Simulation summary

Calculations on the reaction O-H* + HfCl4 → O-HfCl3* + HCl at a full inhibitor layer of 3-hexyne (bound by hexyne + H* → C6H11*; 3.1 per nm²), less one molecule per cell, on TiN(111) surface with a full O monolayer at bulk-continuation N sites, one in three O present as O-H (1.62 nm² cell, gas at 10 Pa) with transition-state theory on r2SCAN+rVV10 (remark: not checked against measurements; the top may be a constrained point on the way into the layer; with estimated vibrations) yield a log10 of the net rate per site in s⁻¹, ignoring competing reactions (150 °C) of 0.3, a log10 of the net rate per site in s⁻¹, ignoring competing reactions (250 °C) of -0.1 and a log10 of the net rate per site in s⁻¹, ignoring competing reactions (350 °C) of -0.3. Calculations on the reaction Ta(NtBu)(NMe2)3 → C10H26N4Ta* + H* (by C-H scission; Ta(NtBu)(NMe2)3 = (tert-butylimido)tris(dimethylamido)tantalum) at a full inhibitor layer of aniline (bound by aniline → C6H6N* + ½ H2; 5.4 per nm²), less one molecule per cell, on bare Cu(111) (1.48 nm² cell, gas at 10 Pa) with transition-state theory on rev-vdW-DF2//r2SCAN+rVV10 (remark: not checked against measurements; a product has no bond to the surface, and might desorb; assumes that the H is carried off; with estimated vibrations) yield a log10 of the net rate per site in s⁻¹, ignoring competing reactions (150 °C) of -21.3, a log10 of the net rate per site in s⁻¹, ignoring competing reactions (250 °C) of -18.2 and a log10 of the net rate per site in s⁻¹, ignoring competing reactions (350 °C) of -16.0.